We ran r2SCAN on HSE06 geometries on As on C's site next to a vacancy of C in C (Fd-3m) (charge 0, spin 1/2, about C2h symmetry, nucleus: C with 3 C at 1.51 to 1.54 Å and 1 As at 2.01 Å, with the most spin, mean of 4 alike) and found that its net spin on the atom (in its Voronoi cell) is 0.150 electrons.

When a short-circuited metal-ferroelectric-metal capacitor of P4mm KNbO3(001) with SrO-terminated SrIrO3(001) as the metal (17-cation-layer film, NbO2 termination, SrIrO3 (cubic perovskite) strained to the film lattice, abrupt monodomain model) is calculated with LDA on r2SCAN+rVV10 geometries (remark: the same calculation in r2SCAN+rVV10 missed its lab check; sensitive to the k-mesh; carriers spilled into the film in r2SCAN+rVV10, so barriers and fields reflect a pinned band edge, not the interface; includes any change in the interface's bonding), the change in the electron barrier on polarization switching (pointing away from the electrode minus toward it) is 0.46 eV.